Calculated properties

r2SCAN+rVV10 run on Rb₂BaHg₂F₄ [C2/m, monoclinic] finished: magnetic moment per atom = 0.00 μB/atom
DFT-r2SCAN run on SrTa4O11 [P6322] finished: ε∞ = 4.78, frequency of the lowest Γ-point optical mode = 64 1/cm, highest Γ-point phonon frequency including LO–TO splitting = 904 1/cm, average frequency of the IR-active modes = 153 1/cm
r2SCAN, from the optical spectrum run on Ca₄Pt₃ [P4/mmm, tetragonal] finished: free-carrier plasma frequency ωp = 2.72 eV
r2SCAN+rVV10 run on sodium trifluoroberyllate (NaBeF₃) [P2₁/c, monoclinic] finished: frequency of the lowest Γ-point optical mode = 35 1/cm, highest Γ-point phonon frequency including LO–TO splitting = 1086 1/cm